TaCuSi2 (P4/nmm) was studied in r²SCAN, where its D(E_F) equals 0.16 per eV per atom. Mo7Sc6 (R-3m) was studied in r²SCAN, where its D(E_F) equals 1.14 per eV per atom. Within r²SCAN, Ga3AgCa (Cmcm) is found to have a D(E_F) of 0.32 per eV per atom. Al4Rh5Zr (P4/mmm) was studied in r²SCAN, where its D(E_F) equals 0.28 per eV per atom. Within r²SCAN, GaCu3Sc2 (R-3m) is found to have a D(E_F) of 0.57 per eV per atom. Within r²SCAN, InPd3Zr8 (P4/mmm) is found to have a D(E_F) of 0.73 per eV per atom. Y2Cu3AgGe4 (P-4m2) was studied in r²SCAN, where its D(E_F) equals 0.37 per eV per atom. Mg7Ca (Fm-3m) was studied in r²SCAN, where its D(E_F) equals 0.55 per eV per atom. Within r²SCAN, GaNi3Ca2 (P63/mmc) is found to have a D(E_F) of 0.60 per eV per atom. Within r²SCAN, AlGa2Cu6 (C2/m) is found to have a D(E_F) of 0.22 per eV per atom. AuTaHf2 (P4/mmm) was studied in r²SCAN, where its D(E_F) equals 0.81 per eV per atom. Ti2AsTe2 (R-3m) was studied in r²SCAN+rVV10, where its D(E_F) equals 0.45 per eV per atom. Zn3AuCu2 (Cmmm) was studied in r²SCAN, where its D(E_F) equals 0.25 per eV per atom. Within r²SCAN, CdAu2Y (Fm-3m) is found to have a D(E_F) of 0.48 per eV per atom. Ti3Sc (P63/mmc) was studied in r²SCAN, where its D(E_F) equals 0.86 per eV per atom. Within r²SCAN, SnGaInZn (F-43m) is found to have a D(E_F) of 0.42 per eV per atom. AgPd4Se (P21/m) was studied in r²SCAN, where its D(E_F) equals 0.72 per eV per atom. PuBiYO2 (I4mm) was studied in r²SCAN, where its D(E_F) equals 0.53 per eV per atom. Within r²SCAN+rVV10, Mo6AuTe6 (C2) is found to have a D(E_F) of 0.35 per eV per atom. CuPd4La (P-6m2) was studied in r²SCAN, where its D(E_F) equals 0.45 per eV per atom. Mo3WTe2Se4S2 (P3m1) was studied in r²SCAN+rVV10, where its D(E_F) equals 0.062 per eV per atom. Within r²SCAN, Nb (niobium) (P63/mmc) is found to have a D(E_F) of 0.65 per eV per atom. Ni3Co4V2 (C2/m) was studied in r²SCAN, where its D(E_F) equals 0.96 per eV per atom. lacunar spinel Ti4GaS8 was studied in r²SCAN, where its D(E_F) equals 0.20 per eV per atom. Within r²SCAN, Sn2Zr (Fddd) is found to have a D(E_F) of 0.34 per eV per atom. AgPt2Y (I4/mmm) was studied in r²SCAN, where its D(E_F) equals 0.28 per eV per atom. InMgLa3 (Cmcm) was studied in r²SCAN, where its D(E_F) equals 0.72 per eV per atom. Within r²SCAN, AlNi2Si (P4/mmm) is found to have a D(E_F) of 0.23 per eV per atom. CuRh14Mn (P4/mmm) was studied in r²SCAN, where its D(E_F) equals 1.26 per eV per atom. Within r²SCAN, CuZr2Sc (P4mm) is found to have a D(E_F) of 0.77 per eV per atom. NbMnTe2 (Cmce) was studied in r²SCAN+rVV10, where its D(E_F) equals 0.25 per eV per atom. Within r²SCAN, AlFe6Si (Cmmm) is found to have a D(E_F) of 0.40 per eV per atom.